Computed values

Compound, Space group, Method, Result
tetragonal gallium arsenide, "P42/mnm, No. 136", PET-OMAD-S (machine-learned potential), highest phonon frequency at q = 0 for the cell used in the calculation 270.3 cm^-1
rhombohedral SrCdNBr, "R-3m, No. 166", PBEsol, stiffness matrix element C33 104.1 GPa; stiffness matrix element C44 16.58 GPa; Poisson's ratio (Hill) 0.323; aggregate compressional wave velocity VP 4.030 km s⁻¹; polycrystalline transverse sound velocity 2.063 km s⁻¹; Debye temperature from elastic constants 251.5 K